Calculated properties

Cleavage on the (101) plane of TiO2 in I41/amd (anatase structure, cut between atomic planes 1.18 Å apart, with O outermost on both sides) was studied in r2SCAN (remark: not checked against measurements), where its rigid work of separation (both faces together, unrelaxed) equals 2.82 J/m², its peak traction (in rigid separation) equals 24.9 GPa, its opening at the peak traction equals 0.38 Å and its rigid work of separation per broken bond equals 1.71 eV.